{"formula": "TiMnIrRu", "sg": "P4₂/mmc, No. 131", "xc": "HSE06 hybrid DFT", "calculated band gap [eV]": 0.00}
{"formula": "Cu2Ag", "sg": "I4/mmm", "case": "on the lattice of Pd2Ag", "xc": "rMS-RPBEl", "calculated band gap [eV]": 0.00}
{"formula": "C₃H₅N₃O₈", "sg": "Cmc2₁, No. 36", "xc": "revPBE0", "calculated band gap [eV]": 6.42}
{"formula": "Bi2TeO6", "sg": "Aea2", "case": "+1.5% biaxial strain in the (001) plane, other dimensions held", "xc": "HSE06 hybrid DFT", "calculated band gap [eV]": 2.62}
{"formula": "BaPd₂S₄", "sg": "P2₁/m, No. 11", "case": "+1.6% biaxial strain parallel to (001), zero out-of-plane strain", "xc": "GW (G0W0@PBE)", "calculated band gap [eV]": 1.61}
{"formula": "SrP₆", "sg": "Fddd, No. 70", "case": "pressurized to 1 GPa", "xc": "SOGGA", "calculated band gap [eV]": 0.00}
{"formula": "Ti₆NO", "sg": "R3̄, No. 148", "xc": "PBEsol+DMFT", "calculated band gap [eV]": 0.00}
{"formula": "Pb3ZnS4", "sg": "P-43m", "xc": "B1WC", "calculated band gap [eV]": 0.90}